First-principles data

formula, space group, system, theory, remark, energy relative to the R3m order with 14% unlike pairs [meV/atom]
ordered In0.2Ga0.2Al0.6Sb, R3m, "ordering with R3m symmetry, 29% of pairs unlike", HSE06, doubtful: it includes the strain energy of another functional's geometry, -0.596